Calculations on HexSH adsorbed on bare θ-TaN(0001), ending in Ta (coverage 1.12 per nm², intact) with rev-vdW-DF2 (remark: the surface is metastable, as it has a lower form; at best metastable, as a reacted form is lower in r2SCAN+rVV10) yield a shortest S(adsorbate)-Ta(surface) bond length of 2.46 Å.
With vdW-DF2, we obtain for H2S adsorbed on bare TaC(100) (coverage 0.78 per nm², intact) a shortest S(adsorbate)-Ta(surface) bond length of 2.83 Å.